We ran LDA on lithium and silicon co-doped zinc blende GaN, 12.5 at.% Li and 25 at.% Si on the cation sublattice (stress-free, Ga₃₀Si₁₂Li₆N₄₈ SQS supercell, one configuration) (remark: not checked against measurements) and found that its a lattice parameter is 4.371 Å. When polar orthorhombic (Pca21) ZrO2 with Sn on 6.25% of the cation sites ((111) film at -2% biaxial strain, one quasi-random Zr30Sn2O64 cell) is calculated with PBEsol (remark: not checked against measurements), the a lattice parameter is 5.216 Å, the b-axis lattice parameter is 5.011 Å and the c-axis lattice constant is 5.038 Å. We ran PBEsol on Ca-doped layered hexagonal Zn₀.₆₇Mg₀.₃₃O (4.17% of cation sites, layers held flat) (stress-free, Zn₃₀Mg₁₆Ca₂O₄₈ SQS supercell, one configuration) (remark: not checked against measurements) and found that its a lattice parameter is 3.466 Å and its c-axis lattice constant is 4.376 Å. When zinc blende GaN with Be on 25% of the cation sites and Zr on 25% of the cation sites (stress-free, one quasi-random Ga24Be12Zr12N48 cell) is calculated with r2SCAN (remark: not checked against measurements), the a lattice parameter is 4.506 Å. When AlN, layered hexagonal, buckling suppressed by constraint, cation-site dopants B (16.7%) and Lu (16.7%) (stress-free, Al₃₂B₈Lu₈N₄₈ SQS supercell, one configuration) is calculated with r2SCAN (remark: not checked against measurements), the a lattice parameter is 3.266 Å and the c-axis lattice constant is 4.675 Å. When rock salt GaN with Sr on 4.17% of the cation sites and Zr on 4.17% of the cation sites (stress-free, one quasi-random Ga44Sr2Zr2N48 cell) is calculated with r2SCAN+rVV10 (remark: not checked against measurements), the a lattice parameter is 4.285 Å. When zinc blende AlN with Nd on 4.17% of the cation sites (stress-free, one quasi-random Al46Nd2N48 cell) is calculated with r2SCAN+rVV10 (remark: not checked against measurements), the a lattice parameter is 4.410 Å. When SiC [P63mc] (wurtzite structure) is calculated with r2SCAN, the unit-cell parameter a is 3.074 Å and the c lattice constant is 5.047 Å. When anatase TiO2 with 1 Sc for Ti and 1 Sb for Ti in 16 formula units (lowest arrangement found, stress-free, space group Pm, the ideal anatase cell's axes a ≤ b) is calculated with r2SCAN+rVV10 (remark: not checked against measurements), the unit cell parameter a is 3.793 Å, the unit cell parameter b is 3.796 Å, the c lattice parameter is 9.627 Å and the formula-unit volume is 34.65 Å^3. When zinc blende BeO (no applied stress or strain) is calculated with PBEsol, the a lattice parameter is 3.798 Å. When AlN, layered hexagonal, buckling suppressed by constraint, cation-site dopants B (8.33%) and Y (8.33%) (stress-free, Al₄₀B₄Y₄N₄₈ SQS supercell, one configuration) is calculated with r2SCAN+rVV10 (remark: not checked against measurements), the a lattice parameter is 3.305 Å and the c-axis lattice constant is 4.295 Å. We ran PBEsol on Dy/Ta co-substituted anatase TiO₂ with 1 Dy and 1 Ta on the Ti sublattice per 16 f.u. (most stable of the configurations tested, unstressed, P1 space group, axes in the ideal anatase setting with a ≤ b) (remark: not checked against measurements) and found that its unit cell parameter a is 3.802 Å, its unit cell parameter b is 3.802 Å, its c lattice parameter is 9.740 Å, its formula-unit volume is 35.20 Å^3 and its maximum lattice angle deviation from 90° is 0.4 degrees. We ran PBEsol on silicon-doped Hf₀.₂₅Zr₀.₇₅O₂ in the polar Pca2_1 phase, Si on 3.12% of cation sites (stress-free, Zr₂₄Hf₇SiO₆₄ SQS supercell, one configuration) (remark: not checked against measurements) and found that its a lattice parameter is 5.261 Å, its b-axis lattice parameter is 5.027 Å and its c-axis lattice constant is 5.051 Å. When La/Sb co-substituted anatase TiO₂ with 1 La and 1 Sb on the Ti sublattice per 16 f.u. (most stable of the configurations tested, unstressed, P1 space group, axes in the ideal anatase setting with a ≤ b) is calculated with PBEsol (remark: not checked against measurements; functionals give different space groups), the unit cell parameter a is 3.781 Å, the unit cell parameter b is 3.809 Å, the c lattice parameter is 9.986 Å, the formula-unit volume is 35.95 Å^3 and the maximum lattice angle deviation from 90° is 0.4 degrees. We ran PBEsol on Ruddlesden-Popper Sr₄Ti₃O₁₀ in which La occupies 1 of the Sr sites and Sc occupies 1 of the Ti sites in each 2-formula-unit cell (lowest-energy ordering found, stress-free, space group P1, RP reference cell with a ≤ b) (remark: not checked against measurements; the Ruddlesden-Popper cell can't hold tilts that may lower it) and found that its unit cell parameter a is 3.905 Å, its unit cell parameter b is 3.913 Å, its c lattice parameter is 28.180 Å, its formula-unit volume is 215.28 Å^3, its average cation–anion–cation bond angle between linked octahedra is 168.0 degrees and its maximum lattice angle deviation from 90° is 0.3 degrees. We ran r2SCAN+rVV10 on vacancy-compensated Ba-doped Pca2₁ HfO₂, Ba on 6.25% of cation sites and vacancies on 3.12% of O sites ((111) thin film under -2% biaxial strain, one quasirandom Hf₃₀Ba₂O₆₂ supercell) (remark: not checked against measurements) and found that its a lattice parameter is 5.239 Å, its b-axis lattice parameter is 4.972 Å and its c-axis lattice constant is 5.066 Å. We ran LDA on KNbO₃ perovskite ((110)-oriented film under +2% biaxial strain, monoclinic Cm phase, pseudocubic axes with a ≤ b) (remark: not checked against measurements; functionals give different space groups; one mode may be slightly unstable) and found that its unit cell parameter a is 3.973 Å, its unit cell parameter b is 3.976 Å, its c lattice parameter is 4.043 Å, its formula-unit volume is 63.83 Å^3, its average cation–anion–cation bond angle between linked octahedra is 172.1 degrees and its maximum lattice angle deviation from 90° is 2.0 degrees. When ZnO, layered hexagonal, buckling suppressed by constraint, cation-site dopants Na (4.17%) and B (4.17%) (stress-free, Zn₄₄Na₂B₂O₄₈ SQS supercell, one configuration) is calculated with r2SCAN+rVV10 (remark: not checked against measurements), the a lattice parameter is 3.377 Å and the c-axis lattice constant is 4.525 Å. When zinc blende Zn₀.₆₇Mg₀.₃₃O:Se with Se on 8.33% of anion sites (stress-free, Zn₃₂Mg₁₆O₄₄Se₄ SQS supercell, one configuration) is calculated with r2SCAN (remark: not checked against measurements), the a lattice parameter is 4.640 Å. We ran r2SCAN on zinc blende Al0.75Sc0.25N with Ca on 4.17% of the cation sites and O on 4.17% of the anion sites (stress-free, one quasi-random Al34Sc12Ca2N46O2 cell) (remark: not checked against measurements) and found that its a lattice parameter is 4.526 Å. When GaN, layered hexagonal, buckling suppressed by constraint, cation-site dopants Li (4.17%) and Nb (4.17%) (stress-free, Ga₄₄Li₂Nb₂N₄₈ SQS supercell, one configuration) is calculated with r2SCAN+rVV10 (remark: not checked against measurements), the a lattice parameter is 3.311 Å and the c-axis lattice constant is 4.706 Å. When Mg₃Pt [P6₃cm, no. 185] is calculated with r2SCAN, the unit-cell parameter a is 7.911 Å and the c lattice constant is 8.315 Å. When vacancy-compensated Tm-doped Pca2₁ Hf₀.₅Zr₀.₅O₂, Tm on 12.5% of cation sites and vacancies on 3.12% of O sites (stress-free, Hf₁₄Zr₁₄Tm₄O₆₂ SQS supercell, one configuration) is calculated with r2SCAN+rVV10 (remark: not checked against measurements), the a lattice parameter is 5.249 Å, the b-axis lattice parameter is 5.073 Å and the c-axis lattice constant is 5.119 Å. When a perovskite cell of 8 SrHfO₃ units with 1 of its strontium atoms replaced by zinc (zero-stress equilibrium, Pm structure, pseudocubic a ≤ b ≤ c) is calculated with r2SCAN+rVV10 (remark: not checked against measurements), the unit cell parameter a is 4.055 Å, the unit cell parameter b is 4.061 Å, the c lattice parameter is 4.062 Å, the formula-unit volume is 66.88 Å^3, the average cation–anion–cation bond angle between linked octahedra is 154.6 degrees and the maximum lattice angle deviation from 90° is 0.9 degrees. We ran r2SCAN+rVV10 on rock salt ZnO with Al on 12.5% of the cation sites and compensating vacancies on 6.25% of the cation sites (stress-free, one quasi-random Zn39Al6O48 cell) and found that its a lattice parameter is 4.216 Å. We ran r2SCAN+rVV10 on zinc and hafnium co-doped zinc blende Al₀.₇₅Sc₀.₂₅N, 4.17 at.% Zn and 4.17 at.% Hf on the cation sublattice (stress-free, Al₃₂Sc₁₂Hf₂Zn₂N₄₈ SQS supercell, one configuration) (remark: not checked against measurements) and found that its a lattice parameter is 4.521 Å. We ran r2SCAN on rocksalt-structured ZnO with 25% of its cation sites taken by Na and 25% by Sc (stress-free, Zn₂₄Na₁₂Sc₁₂O₄₈ SQS supercell, one configuration) (remark: not checked against measurements) and found that its a lattice parameter is 4.388 Å. We ran r2SCAN+rVV10 on zinc blende AlN with Be on 4.17% of the cation sites and Ti on 4.17% of the cation sites (stress-free, one quasi-random Al44Be2Ti2N48 cell) (remark: not checked against measurements) and found that its a lattice parameter is 4.362 Å. We ran LDA on lithium and phosphorus co-doped zinc blende GaN, 4.17 at.% Li and 4.17 at.% P on the cation sublattice (stress-free, Ga₄₄Li₂P₂N₄₈ SQS supercell, one configuration) (remark: not checked against measurements) and found that its a lattice parameter is 4.441 Å. We ran PBEsol on rock salt Al0.67Sc0.33N with As on 8.33% of the anion sites (stress-free, Al₃₂Sc₁₆N₄₄As₄ SQS supercell, one configuration) (remark: not checked against measurements) and found that its a lattice parameter is 4.343 Å. We ran r2SCAN+rVV10 on rocksalt-structured GaN with 4.17% of its cation sites taken by Be and 4.17% by Hf (stress-free, Ga₄₄Be₂Hf₂N₄₈ SQS supercell, one configuration) (remark: not checked against measurements) and found that its a lattice parameter is 4.228 Å. We ran r2SCAN+rVV10 on perovskite BaZrO₃ with 1 Y_Zr and 1 Nb_Zr substitutions in 8 formula units (stress-free P4/m structure, most stable ordering found, pseudocubic frame with a ≤ b ≤ c) (remark: not checked against measurements) and found that its unit cell parameter a is 4.192 Å, its unit cell parameter b is 4.192 Å, its c lattice parameter is 4.212 Å, its formula-unit volume is 74.02 Å^3 and its average cation–anion–cation bond angle between linked octahedra is 173.5 degrees.